At the r2SCAN+rVV10//rev-vdW-DF2 level, the dissociation of adsorbed NH₂N into adsorbed NHN and H on Ru(101̄1) (remark: not checked against measurements) shows a surface reaction energy ΔE, each adsorbate in its own cell of -0.82 eV.
According to RPBE//rev-vdW-DF2, CCHO* + O* → CCO* + OH* on Mo(111) (remark: not checked against measurements) has a surface reaction energy ΔE, each adsorbate in its own cell of 0.10 eV.
According to rev-vdW-DF2//r2SCAN+rVV10, the reaction Ru(CO)3(tmm·H)* + H2 → RuH(CO)3(tmm·H)* + H* (with that H on an atom that held the fragment) on OH-terminated a-SiO₂ (4.1 groups/nm²) following O–H* + Ru(tmm)(CO)₃(g) → O–Ru(CO)₃(tmm·H)* (lateral cell area: 1.45 nm²) (remark: not checked against measurements; a product has no bond to the surface, and might desorb; one patch of a glass that a learned potential made; other bonds change too; the slab has a lower form) has a ΔE, separated reactants → adsorbed products of -0.34 eV.